GGA-PBEsol predicts that Zn2PbSiSbP3 in P1 has a mean atomic volume of 22.9 A^3/atom.

GGA-PBEsol gives AgMnO₂ in C2/m, monoclinic (+2% biaxial strain in the (100) plane, other dimensions held) (remark: not the ground state) a density of states within about 0.2 eV of the Fermi energy of 0.167 states/eV per atom, an average Fermi velocity of 2.231 10⁵ m/s, a spin polarisation of the electronic states near the Fermi level of 50.35 %, a maximum local spin moment of 3.353 μB, an E_strain of 11.26 meV/atom and an average in-plane normal stress (+ tensile, − compressive) of 7.112 GPa.

DFT-LDA predicts that AlBaGa₂Zn in I-4m2, tetragonal has a formation energy of -0.40 eV per atom.

GGA-PBEsol predicts that LaTlSe2 in P63/mmc has a harmonic average of the effective mass of holes over crystal directions of 0.334 mₑ, an isotropic shear modulus μ (Hill approximation) of 18.87 GPa, a Hill-averaged Young's modulus of 48.98 GPa, an elastic stiffness coefficient c11 of 64.54 GPa and an elastic stiffness coefficient c12 of 28.61 GPa.

PET-OMat-S (machine-learned potential) gives Ge₂NbTi in P2/m, monoclinic (remark: without LO-TO splitting) a maximum zone-center phonon frequency (no LO-TO splitting) of 286 1/cm.

GGA-PBEsol gives PtRu₃Sc₂ in R-3m, rhombohedral a calculated Eg of 0.00 eV.

HSE12 predicts that ScGa2Al2N5 in R3m (-0.5% biaxial strain in the (0001) plane) has a mean atomic volume of 11.4 A^3/atom.

GGA-PBEsol predicts that Al₃MoPtTi in Amm2, orthorhombic has a density of states within about 0.2 eV of the Fermi energy of 0.310 states/eV per atom, an isotropic shear modulus μ (Hill approximation) of 82.27 GPa, a Hill-averaged Young's modulus of 211.9 GPa, a VRH Poisson's ratio of 0.288, a longitudinal sound speed in the polycrystalline material of 5.944 km/s and a shear sound speed (polycrystalline) of 3.245 km/s.

GGA-PBEsol predicts that GaPtSi in F-43m, cubic has a density of states within about 0.2 eV of the Fermi energy of 0.339 states/eV per atom, an average Fermi velocity of 9.213 10⁵ m/s, an isotropic shear modulus μ (Hill approximation) of 23.71 GPa, a Hill-averaged Young's modulus of 67.51 GPa, an elastic stiffness coefficient c11 of 170.7 GPa and an elastic stiffness coefficient c12 of 136.0 GPa.

SCAN+rVV10 predicts that Ba₂Ge₂RhRu in P-4m2, tetragonal (+1% uniaxial strain along [100]) has a mean atomic volume of 25.9 A^3/atom.

r2SCAN+D3(BJ)-ATM predicts that Cl₂Cs₂I₂Mg in I4/mmm, tetragonal (-2.25% uniaxial strain along [100], other dimensions held) has an E_strain of 2.007 meV/atom and a σ_uniaxial (tensile > 0) of -0.810 GPa.

DFT-LDA predicts that Nb₅S₆Ta in P-31m, trigonal (+3% biaxial strain in the (0001) plane) has a mean atomic volume of 15.6 A^3/atom.

r2SCAN meta-GGA gives AuNaSe₂Sn in P2/c, monoclinic a mass per unit volume of 6.001 g/cc, an average distance from each atom to its closest neighbor of 2.615 angstrom, a lattice parameter along the a axis of 7.301 angstrom, a lattice constant b of 4.969 angstrom, a lattice constant c of 7.725 angstrom and a conventional unit-cell parameter β of 101.2 degrees.

HSE06 hybrid DFT gives As₃Mg₄Rb in P4/mmm, tetragonal an electron effective mass m* of 0.36 mₑ.

PET-OMat-S (machine-learned potential) predicts that HfN₃TiV in P3m1, trigonal (-0.8% biaxial strain in the (0001) plane) has a mean atomic volume of 10.0 A^3/atom.

PET-MAD-S 1.6 (machine-learned potential) predicts that MgZnO2 in R3m has a mean atomic volume of 11.8 A^3/atom.

HISS+SOC gives LaO₁₂Ta₂Y₄ in Cm, monoclinic (remark: doubtful: a missing or small moment may come from starting with too little spin, or none) a calculated Eg of 0.00 eV.

vdW-DF3-opt2 predicts that AgCuN₂Ti₄Zr₂ in I4/mmm, tetragonal has a formation energy of -0.87 eV per atom.

GGA-PBEsol gives InNi₃Sn₂ in Cmmm, orthorhombic a calculated Eg of 0.00 eV.

HISS predicts that BaO₈P₂Zr in P-3m1, trigonal has a calculated min. direct gap of 6.794 eV.

rVV10 gives I₄MgNb in R-3m, rhombohedral a frequency of the lowest Γ-point optical mode (negative values denote imaginary frequencies) of 19.13 1/cm.

GGA-PBEsol gives CaPbTe₂ in P4/mmm, tetragonal an elastic stiffness coefficient c13 of 10.11 GPa, an elastic stiffness coefficient c33 of 111.2 GPa, an elastic stiffness coefficient c44 of 13.27 GPa, a VRH Poisson's ratio of 0.264, a longitudinal sound speed in the polycrystalline material of 3.433 km/s and a shear sound speed (polycrystalline) of 1.944 km/s.

r2SCAN meta-GGA gives Cs2PuBr5Cl in Cm a total magnetic moment per atom of 0.44 μ_B/atom.

GGA-PBEsol gives NbPSi in P4/nmm, tetragonal a frequency of the lowest Γ-point optical mode (negative values denote imaginary frequencies) of 107.5 1/cm.

optB88-vdW predicts that Cl₆GeHg in R-3, rhombohedral has a calculated min. direct gap of 0.995 eV.

r2SCAN meta-GGA predicts that InAl4PAs4 in R3m (+1.5% uniaxial strain along [0001], other dimensions held) has a static k value of 11.0.

HSE06 hybrid DFT predicts that AlCo₂Fe in Fm-3m, cubic (-1% biaxial strain in the (001) plane) has a frequency of the lowest Γ-point optical mode (negative values denote imaginary frequencies) of 239.4 1/cm.

r2SCAN+D3(BJ) predicts that HfPtSe₆Sn in R3, rhombohedral (at 1.5 GPa) has a frequency of the lowest Γ-point optical mode (negative values denote imaginary frequencies) of 22.78 1/cm.

optB86b-vdW predicts that Bi₂Ca₃O₂Sr₂ in P-4m2, tetragonal has an electron effective mass m* of 0.16 mₑ.

HSE06 hybrid DFT predicts that V2In in I4/mmm (+3% uniaxial strain along [001], other dimensions held) has a calculated Eg of 0.00 eV.

BEEF-vdW predicts that Sn5PbC4Ge2 in P1 has a density of states within about 0.4 eV of the Fermi energy of 0.122 states/eV per atom and an excess enthalpy over a mechanical mixture of Imm2 Pb₃C₂Ge and Imm2 Sn₃C₂Ge of 4.417 meV/atom.

r2SCAN meta-GGA predicts that Ag5InF8 in I-4 has a formation energy of -1.63 eV per atom.